Computed values

compound & symmetry & system & functional & result \\
\hline
CaMgSb$_2$ & Pmmn & neutral H interstitial defect, periodic cell with 32 atoms & PBEsol & theoretical gap between filled and empty levels 0.000 eV \\
Ga4B4P5TeSb2 & P1 & close pair & PBEsol & theoretical gap between filled and empty levels 0.000 eV \\
NbRb$_3$Se$_3$Te & R3m & neutral Nb self-interstitial, periodic cell with 32 atoms & DD-RSH-CAM & theoretical gap between filled and empty levels 1.920 eV; net spin moment of the cell 1 μB; largest spin moment on one atom 1.246 μB \\
AlInSe$_3$ & Cc & Ti-for-In substitution, 1 of 6 replaced & HSE06+D3(BJ) & theoretical gap between filled and empty levels 1.988 eV; net spin moment of the cell 1 μB; largest spin moment on one atom 0.875 μB \\
HfZrTiS6 & P3m1 & N substituting for S (site 1 of 6), 1 in 24 & DD-r²SCANH & theoretical gap between filled and empty levels 0.000 eV \\
BaTiNiP2 & I-4m2 & Pd substituting for Ni, 1 in 5 & PBEsol+U & theoretical gap between filled and empty levels 0.000 eV \\
orthorhombic GaLaO$_3$ & Pnma & Ti-for-La substitution, 1 of 8 replaced & RS-DDH & theoretical gap between filled and empty levels 3.496 eV; net spin moment of the cell 1 μB; largest spin moment on one atom 0.831 μB \\
Cd5Hg3S4Se4 & R3m & As substituting for Se (site 2 of 4), 1 in 12 & vdW-DF3-opt2 & theoretical gap between filled and empty levels 0.000 eV \\